Calculated properties

We ran r2SCAN+rVV10 on rhombohedral Sr$_{2}$RuGa [R3m, No. 160] and found that its formation energy is -0.20 eV/atom.
We ran r2SCAN+rVV10 with HSE06 band edges on Si$_{\mathrm{S}}$ in 2H-WS$_{2}$ [P6$_{3}$/mmc, No. 194] and found that its emission width at 300 K (hole capture at charge -2) is 0.23 eV.
We ran DFT-HSE06 on the (101) surface of CaMoO4 [I41/amd] (ending in O over Mo, O and 2 O, from the bulk band edges) and found that its electron affinity is 5.08 eV.
We ran DFT-r2SCAN on dilute B$_{\mathrm{Si}}$ in Ti3P-type Nb$_{3}$Si (remark: with a chemical potential of -1.97 eV for the replaced atom) and found that its heat of solution from its element is -1.17 eV.
When the (0 1 0) triclinic SrCo$_{2}$(PO$_{4}$)$_{2}$ surface [P$\bar{1}$, No. 2] (O-terminated, with Co beneath) is calculated with r2SCAN+U, the filled surface states above valence top is 0.35 eV, the empty surface states below conduction bottom is 0.13 eV and the tensile surface stress averaged over directions is -0.2 N/m.
We ran DFT-HSE06 on the (1 0 0) tetragonal HfSiO$_{4}$ surface [I4$_{1}$/amd, No. 141] (O-terminated, with HfSiO$_{2}$ beneath, from the bulk band edges) and found that its electron affinity is 1.86 eV.
When Mg on Na's site in NaRhZrO4 [Imma] (in the growth that favours it most) is calculated with r2SCAN with HSE06 band edges, the formation energy with Fermi level in mid gap is 0.40 eV.
We ran DFT-r2SCAN on the (0 0 1) L10 NiCu surface (Cu-terminated, with Ni beneath and, on the other side, Ni-terminated, with Cu beneath) and found that its mean surface energy is 2.07 J/m² and its mean tensile surface stress averaged over directions is 2.2 N/m.
We ran DFT-r2SCAN on the (10-11) surface of TiNb3S6 [P6322] (ending in S over Nb, S, S, Nb, S and Ti) and found that its work function is 4.22 eV.
We ran DFT-HSE06 on Zn on S's site in wurtzite ZnS [P63mc] and found that its emission width at 300 K (hole capture at charge +1) is 0.45 eV.
When Mg on As's site in anorpiment (As2S3) [P-1] (site 2i at 0.06 0.14 0.33) is calculated with DFT-HSE06, the transition level above valence band (+1/-1) is 1.07 eV and the transition level below conduction band (+1/-1) is 1.57 eV.
When F on O's site next to N on O's site in θ-Al2O3 [C2/m] is calculated with PBE0, the transition level above valence band (+2/+1) is 1.15 eV, the transition level above valence band (+1/0) is 2.23 eV and the transition level above valence band (0/-2) is 6.86 eV.